First-principles data

[RPBE//rev-vdW-DF2] NH₂NH adsorbed on F-precovered Mo(110) with 10.7 F atoms per nm², slab area 1.12 × 10⁻¹⁴ cm² per cell (remark: the same calculation in rev-vdW-DF2 missed its lab check on clean surfaces; the layer has a lower arrangement that the search missed): ΔE_form (ref. NH₃(g) and H₂(g)) = 0.62 eV, ΔE_ads relative to the clean surface (positive = weaker adsorption) = 0.06 eV
[optB88-vdW//rev-vdW-DF2] RuCl2(CO) adsorbed on Ru(0001) precovered with 5.9 N per nm², 1.02 nm² cell (remark: the same calculation in rev-vdW-DF2 missed its lab check on clean surfaces; the layer rearranges into a higher form than its reference, and a lower one may exist): formation energy relative to Ru(s), CH₄(g), H₂O(g), HCl(g) and H₂(g) = 0.22 eV